According to DFT-r2SCAN, Sr4Cu2WMoO12 in P4/m has a root-mean-square displacement of molybdenum along the c axis at 298 K of 0.065 Å, a u_rms,⊥c(Mo, 298 K) of 0.061 Å, a root-mean-square displacement of oxygen along the c axis at 298 K of 0.105 Å and a u_rms,⊥c(O, 298 K) of 0.091 Å.

At the DFT-r2SCAN level, Ba2CuSi2O7 in No. 113 shows a root-mean-square displacement of barium along the c axis at 298 K of 0.092 Å, a u_rms,⊥c(Ba, 298 K) of 0.090 Å, a root-mean-square displacement of copper along the c axis at 298 K of 0.111 Å, a u_rms,⊥c(Cu, 298 K) of 0.074 Å, a root-mean-square displacement of silicon along the c axis at 298 K of 0.074 Å and a u_rms,⊥c(Si, 298 K) of 0.073 Å.

At the r2SCAN+rVV10 level, Ba2GaSnP in No. 11 shows a root-mean-square displacement of barium atoms along a at 298 K of 0.128 Å, a root-mean-square displacement of barium atoms along b at 298 K of 0.110 Å, a root-mean-square displacement of barium along the c axis at 298 K of 0.111 Å, a root-mean-square displacement of gallium atoms along a at 298 K of 0.111 Å, a root-mean-square displacement of gallium atoms along b at 298 K of 0.108 Å and a root-mean-square displacement of gallium along the c axis at 298 K of 0.127 Å.

At the DFT-r2SCAN level, ZnMnScS4 in Imma shows a root-mean-square displacement of zinc atoms along a at 298 K of 0.103 Å, a root-mean-square displacement of zinc atoms along b at 298 K of 0.107 Å, a root-mean-square displacement of zinc along the c axis at 298 K of 0.102 Å, a root-mean-square displacement of manganese atoms along a at 298 K of 0.103 Å, a root-mean-square displacement of manganese atoms along b at 298 K of 0.095 Å and a root-mean-square displacement of manganese along the c axis at 298 K of 0.086 Å.

At the DFT-r2SCAN level, gallium tantalate (GaTaO4) in No. 12 shows a root-mean-square displacement of oxygen atoms along a at 298 K of 0.091 Å, a root-mean-square displacement of oxygen atoms along b at 298 K of 0.086 Å and a root-mean-square displacement of oxygen along the c axis at 298 K of 0.083 Å.

According to r2SCAN+rVV10, BaYCuTe3 in No. 63 has a root-mean-square displacement of barium atoms along a at 298 K of 0.096 Å, a root-mean-square displacement of barium atoms along b at 298 K of 0.120 Å, a root-mean-square displacement of barium along the c axis at 298 K of 0.142 Å, a root-mean-square displacement of yttrium atoms along a at 298 K of 0.099 Å, a root-mean-square displacement of yttrium atoms along b at 298 K of 0.109 Å and a root-mean-square displacement of yttrium along the c axis at 298 K of 0.102 Å.

According to r2SCAN+rVV10, AgAuAl2Te4 in I-4 has a root-mean-square displacement of tellurium along the c axis at 298 K of 0.133 Å and a u_rms,⊥c(Te, 298 K) of 0.123 Å.

At the DFT-r2SCAN level, SrB2S4 in No. 14 shows a root-mean-square displacement of sulfur atoms along a at 298 K of 0.096 Å, a root-mean-square displacement of sulfur atoms along b at 298 K of 0.093 Å and a root-mean-square displacement of sulfur along the c axis at 298 K of 0.093 Å.

At the r2SCAN+U level, MgMnTeO6 in No. 149 shows a root-mean-square displacement of oxygen along the c axis at 298 K of 0.074 Å and a u_rms,⊥c(O, 298 K) of 0.070 Å.

According to DFT-r2SCAN, ZrAl8C7 in No. 166 has a root-mean-square displacement of zirconium along the c axis at 298 K of 0.070 Å, a u_rms,⊥c(Zr, 298 K) of 0.059 Å, a root-mean-square displacement of aluminum along the c axis at 298 K of 0.061 Å, a u_rms,⊥c(Al, 298 K) of 0.066 Å, a root-mean-square displacement of carbon along the c axis at 298 K of 0.062 Å and a u_rms,⊥c(C, 298 K) of 0.063 Å.

According to r2SCAN+U, Ba4CaMn2MoO12 in No. 160 has a root-mean-square displacement of molybdenum along the c axis at 298 K of 0.065 Å, a u_rms,⊥c(Mo, 298 K) of 0.075 Å, a root-mean-square displacement of oxygen along the c axis at 298 K of 0.104 Å and a u_rms,⊥c(O, 298 K) of 0.108 Å.

At the r2SCAN+rVV10 level, Sr5Al2As6 in No. 55 shows a root-mean-square displacement of strontium atoms along a at 298 K of 0.095 Å, a root-mean-square displacement of strontium atoms along b at 298 K of 0.099 Å, a root-mean-square displacement of strontium along the c axis at 298 K of 0.099 Å, a root-mean-square displacement of aluminum atoms along a at 298 K of 0.096 Å, a root-mean-square displacement of aluminum atoms along b at 298 K of 0.099 Å and a root-mean-square displacement of aluminum along the c axis at 298 K of 0.090 Å.